Calculated properties

According to DFT-r2SCAN, P substituting for O (site 1 of 3) in titanite-type CaGe2O5 in C2/c (1 in 20) has a net magnetic moment of the simulation cell (spin only) of 1 Bohr magnetons and a maximum site-projected spin moment of 0.462 Bohr magnetons. According to DFT-HSE06, a thin (001)-oriented layer of YCoAl2 (thickness: approx. 14 Å) has a DOS within ~0.2 eV of E_F of 0.424 states/eV per atom. According to DFT-r2SCAN, the (010) surface of InAl3P3As in Cm (4.0 Å film) has a VBM depth below vacuum of 6.06 eV. At the DFT-r2SCAN level, ordered SrYCuSe0.5S0.5Te2 in Amm2, orthorhombic shows a V/N of 27.2 Å³/atom. At the DFT-r2SCAN level, As substituting for N (site 3 of 3) in Mg2GaPN4 in Pmn21 (1 in 16) shows a unit-cell edge length a of 6.272 Å, a unit-cell edge length b of 5.762 Å, a c of 5.119 Å, a mean dopant–nearest-neighbour distance of 2.199 Å and a change in average atomic volume of 5.299 %. At the optB88-vdW level, In3AlP2As2 in Amm2 shows a theoretical width of the largest electronic gap close to E_F of 0.437 eV and a theoretical HOMO-LUMO gap of 0.437 eV. According to DFT-PBEsol, As replacing Ga (AsGa) in zinc-blende GaN (1/16 substitution) has a theoretical width of the largest electronic gap close to E_F of 1.091 eV and a theoretical HOMO-LUMO gap of 0.812 eV. Measurements on undoped GaN (zincblende, F-43m) find a band gap of 3.3 eV (extrapolated to 0 K). According to DFT-r2SCAN, Be replacing Co (BeCo) in fct CoPt (1/16 substitution) has a DOS within ~0.4 eV of E_F of 0.779 states/eV per atom, a spin polarisation near the Fermi level of -63.20 %, a net magnetic moment of the simulation cell (spin only) of 36.21 Bohr magnetons and a maximum site-projected spin moment of 2.153 Bohr magnetons. According to DFT-HSE06, a (110) slab of Pt4PdZn5 in P4/mmm, tetragonal (8.0 Å thick film) (remark: doubtful: it includes the strain energy of another functional's geometry) has an E_surf of 1.66 J m⁻². At the r2SCAN+D4 level, S replacing P (SP) (site 5 of 5) in ordered Ga0.625Al0.375P0.625As0.375 in Pm, monoclinic (1/10 substitution) shows an energy of substitution of 0.24 eV. At the DFT-PBEsol level, Pt replacing Ru (PtRu) (site 1 of 3) in Ru7B3 in P63mc, hexagonal (1/28 substitution) shows an energy of substitution of 0.19 eV. According to DFT-r2SCAN, a (010) slab of Ga2NP in Cm, monoclinic (5.3 Å thick film) has a VBM depth below vacuum of 5.51 eV. At the DFT-r2SCAN level, Cu replacing Cd (CuCd) in ilmenite-type CdSnO3 (1/8 substitution) shows a net magnetic moment of the simulation cell (spin only) of 0.999 Bohr magnetons and a maximum site-projected spin moment of 0.658 Bohr magnetons. At the r2SCAN+D3(BJ) level, a 2D slab of SbSe in C2/m, monoclinic (3-layer-thick film) shows a theoretical bandgap of 0.00 eV. At the DFT-PBEsol level, a (010) slab of ordered Cd0.2Hg0.2Zn0.6Te in Cm, monoclinic (8.8 Å thick film) shows a VBM depth below vacuum of 5.15 eV. At the DFT-PBEsol level, a (11-20) slab of ordered BaPd3Ga0.5Al0.5 in R-3, rhombohedral (13.3 Å thick film) shows a workfunction of 3.76 eV. According to DFT-HSE06, a (100) slab of SrAgTeF in P4/nmm, tetragonal (6.4 Å thick film) has a VBM depth below vacuum of 3.65 eV. At the DFT (LDA) level, Ni4Cu3Al7 in Amm2 shows a DOS within ~0.4 eV of E_F of 0.271 states/eV per atom. At the AM05 level, TiPtSi in Pnma, orthorhombic shows a theoretical HOMO-LUMO gap of 0.000 eV. According to r2SCAN+SOC, the (001) surface of Pb8Te in I4/mmm (10.0 Å film) has a DOS within ~0.2 eV of E_F of 0.547 states/eV per atom. At the r2SCAN+D3(BJ) level, Na replacing Nb (NaNb) (site 1 of 3) in 4H-NbSe2 (1/16 substitution) shows a unit-cell edge length a of 3.481 Å, a c of 25.24 Å, an average bond length at the dopant site (6 nearest neighbors) of 2.742 Å and a change in average atomic volume of 0.763 %. According to DFT-PBEsol, Sr2IrAuIn4 in Amm2, orthorhombic (remark: without LO-TO splitting) has an ω_max(Γ) of 158 cm-1. At the EV93 level, Fe5Pt2PdNi2 in P4/mmm shows a magnetization M of 1.65 μ_B/atom. According to SevenNet-0 (machine-learned potential), ordered CuAl0.5Ga0.5Te2 in C2, monoclinic has a mixing energy relative to CuGaTe2 and CuAlTe2 in the I-42d structure of -3.185 meV/atom.